When La3PtZn3 in Imm2, no. 44 is calculated with r2SCAN, the imaginary part of the interband dielectric function at 0.5 eV is 97, the imaginary part of the interband dielectric function at 0.75 eV is 64, the imaginary part of the interband dielectric function at 1 eV is 48, the imaginary part of the interband dielectric function at 1.25 eV is 32, the imaginary part of the interband dielectric function at 1.5 eV is 21 and the imaginary part of the interband dielectric function at 2 eV is 14.
We ran r2SCAN on HfPdAs2 in P4/nmm, no. 129 and found that its imaginary part of the interband dielectric function at 3 eV is 17 and its imaginary part of the interband dielectric function at 5 eV is 8.0.